Calculated properties

[HSE06] CCdN2 (R-3m, no. 166), (10-10) slab, 6.1 Å film: calculated E_gap = 1.61 eV
[r2SCAN] Sr2AuBi intermetallic (P4/mmm, no. 123), Au_{i}⁰ defect, 32-atom cell: density of states N(E) averaged over approximately EF ± 0.4 eV = 0.281 states/eV per atom
[r2SCAN] BaCoO6SrV (F-43m, no. 216): cell volume per atom = 11.4 Å3/atom
[r2SCAN] La2Au4Ga3Al intermetallic (C222, no. 21), Zn_{Au} defect (site 2 of 3), 1 in 12: density of states N(E) averaged over approximately EF ± 0.4 eV = 0.457 states/eV per atom
[HISS] SnGeS2Se2 (P21/m), sheet, 4 layers: electron affinity (EA) = 5.33 eV
[MS2] 2H-AlCuO2, Sb_{Cu} defect, 1 in 8 (remark: doubtful: the moment doesn't fit the electron count, so bands are partly filled on this k-mesh): calculated largest energy gap near the Fermi level = 0.585 eV, calculated electronic gap between occupied and empty levels = 0.000 eV
[optPBE-vdW] BaSn2O3 (barium tin oxide) (Imma, no. 74): formation energy = -2.01 eV atom⁻¹
[MACE-MPA-0 (machine-learned potential)] TaNb2Mo8 (C2/m): formation energy = -0.09 eV atom⁻¹